{"compound": "Ca2PtGeSi2", "space_group": "Fmmm", "method": "DFT-r2SCAN", "5d orbital population per Pt atom (occupied states)": 9.2, "normalized first moment of the occupied Pt 5d projected density of states about EF [eV]": -3.52, "4s orbital population per Ge atom (occupied states)": 1.5, "normalized first moment of the occupied Ge 4s projected density of states about EF [eV]": -8.88, "4p orbital population per Ge atom (occupied states)": 3.4, "normalized first moment of the occupied Ge 4p projected density of states about EF [eV]": -2.97}
{"compound": "intermetallic Ca₂Pt₂Zn", "space_group": "Immm", "method": "DFT-r2SCAN", "bulk elastic modulus [GPa]": 87}
{"compound": "barium lead selenide (BaPbSe₂)", "space_group": "Pmm2", "method": "r2SCAN+rVV10 shifted to the HSE06 gap", "a-axis refractive index at 589 nm": 3.74, "refractive index nb at 589 nm": 4.15, "refractive index n in the crystallographic c direction at λ = 589 nm": 3.40}
{"compound": "Li2CuPuCl8", "space_group": "P-1", "method": "r2SCAN+U+rVV10", "magnitude of e²qQ/h at the Cu site [MHz]": 80.4, "highest ν_NQR(Cu) [MHz]": 40.2}